First-principles data

When Ta₃W₃Ru₂ (Immm) is calculated with DFT (PBEsol), the minimum optical phonon frequency ω_min at the Γ point (imaginary modes negative) is 70.02 cm^-1. When Ca₂BiTaO₆ (Fm3̄m) is calculated with MACE-MPA-0 (machine-learned potential), the minimum optical phonon frequency ω_min at the Γ point (imaginary modes negative) is -249.8 cm^-1. When NiPtCu₆ (P4/mmm) is calculated with PET-OMat-S (machine-learned potential), the minimum optical phonon frequency ω_min at the Γ point (imaginary modes negative) is 99.11 cm^-1. When TaPd₂In (P4/mmm) is calculated with HSE12s, the minimum optical phonon frequency ω_min at the Γ point (imaginary modes negative) is 67.80 cm^-1. When Nb₃Al₂Mo₃ (Immm) is calculated with MACE-MPA-0 (machine-learned potential), the minimum optical phonon frequency ω_min at the Γ point (imaginary modes negative) is 91.56 cm^-1. We ran DFT-LDA on carbon dioxide (P4₂/mnm) (P = 3 GPa) and found that its minimum optical phonon frequency ω_min at the Γ point (imaginary modes negative) is 166.6 cm^-1. We ran MACE-MPA-0 (machine-learned potential) on Sr₂Au₃Ag₄ (Fmmm) and found that its minimum optical phonon frequency ω_min at the Γ point (imaginary modes negative) is 12.88 cm^-1. We ran MACE-MPA-0 (machine-learned potential) on MgScHf (I4mm) and found that its minimum optical phonon frequency ω_min at the Γ point (imaginary modes negative) is 151.9 cm^-1. When MoSn₄C₅ (P3m1) is calculated with PET-OMat-S (machine-learned potential), the minimum optical phonon frequency ω_min at the Γ point (imaginary modes negative) is 49.41 cm^-1. When Ta₃RhFe₂Al₃ (P6̄2m) is calculated with DFT (PBEsol), the minimum optical phonon frequency ω_min at the Γ point (imaginary modes negative) is 91.26 cm^-1. When YFeGe (P4/nmm) is calculated with MACE-MPA-0 (machine-learned potential) (remark: doubtful: it relaxed to a cell whose proportions differ from the given one's by over 8%), the minimum optical phonon frequency ω_min at the Γ point (imaginary modes negative) is 65.70 cm^-1. We ran PET-OMat-S (machine-learned potential) on Rb₂CaMn₂Te₄ (C2/m) and found that its minimum optical phonon frequency ω_min at the Γ point (imaginary modes negative) is 43.05 cm^-1. When AuNiSn₄ (I4̄m2) is calculated with SevenNet-l3i5 (machine-learned potential), the minimum optical phonon frequency ω_min at the Γ point (imaginary modes negative) is -49.10 cm^-1. When Ca2MgCu2 (Immm) is calculated with HSE06 hybrid DFT, the minimum optical phonon frequency ω_min at the Γ point (imaginary modes negative) is 98.44 cm^-1. We ran PET-OMAD-S (machine-learned potential) on Zn₃Hg₄STe₆ (R3m) and found that its minimum optical phonon frequency ω_min at the Γ point (imaginary modes negative) is 13.29 cm^-1. We ran DFT (PBEsol) on TiPt₂Al₅ (I4/mmm) and found that its minimum optical phonon frequency ω_min at the Γ point (imaginary modes negative) is 78.97 cm^-1. When Ca2USb2O10 (C2/m) is calculated with SevenNet-0 (machine-learned potential), the minimum optical phonon frequency ω_min at the Γ point (imaginary modes negative) is -132.1 cm^-1. When Au4B (R-3m) is calculated with PET-OMAD-S (machine-learned potential), the minimum optical phonon frequency ω_min at the Γ point (imaginary modes negative) is 46.33 cm^-1. We ran EAM (force field) on Co₂NiCu₃ (P3m1) and found that its minimum optical phonon frequency ω_min at the Γ point (imaginary modes negative) is 55.99 cm^-1. We ran DFT (PBEsol) on SrCuAsF (P4/nmm) and found that its minimum optical phonon frequency ω_min at the Γ point (imaginary modes negative) is 56.89 cm^-1. When CaCrBr₆ (R3̄) is calculated with DFT (PBEsol), the minimum optical phonon frequency ω_min at the Γ point (imaginary modes negative) is 59.83 cm^-1. When V2Mn3Al (P4/mmm) is calculated with PET-OMat-S (machine-learned potential), the minimum optical phonon frequency ω_min at the Γ point (imaginary modes negative) is 137.2 cm^-1. When Sc5Ni4Ga (P4/mmm) is calculated with PET-OMat-S (machine-learned potential), the minimum optical phonon frequency ω_min at the Γ point (imaginary modes negative) is 58.13 cm^-1. We ran DFT (PBEsol) on Ni5CuIn2 (R-3m) and found that its minimum optical phonon frequency ω_min at the Γ point (imaginary modes negative) is 68.25 cm^-1.